According to DFT (r2SCAN), orthorhombic Sr2LaAu (Amm2) has a volume of 42 Å³/atom.
At the DFT (r2SCAN) level, tetragonal TiNi9Ge2 (P4/mmm) shows a volume of 11 Å³/atom.
At the r²SCAN+rVV10 level, trigonal KTlSnBr6 (P-31c) shows a volume of 36 Å³/atom.
At the r²SCAN+rVV10 level, trigonal Ba2SrSb2 (P-3m1) shows a volume of 42 Å³/atom.
According to DFT (r2SCAN), tetragonal Co5Ni4Pt4 (I4/m) has a volume of 12 Å³/atom.
At the DFT (r2SCAN) level, Y5Ru4Pd (P4/mmm) shows a volume of 20 Å³/atom.
According to DFT (r2SCAN), tetragonal Ca2Au4ZnGa3 (P-4m2) has a volume of 20 Å³/atom.
According to r²SCAN+rVV10, rhombohedral NbHSe2 (R3m) has a volume of 17 Å³/atom.
At the r²SCAN+rVV10 level, trigonal CsRbNiH6 (P3m1) shows a volume of 16 Å³/atom.
At the r²SCAN+U level, orthorhombic Ni2O(PO4) (Pnma) shows a volume of 10 Å³/atom.
At the DFT (r2SCAN) level, orthorhombic rubidium difluoroiodate (Pca21) shows a volume of 19 Å³/atom.
At the r²SCAN+U level, monoclinic Ba2CoMnAl2F14 (C2/c) shows a volume of 13 Å³/atom.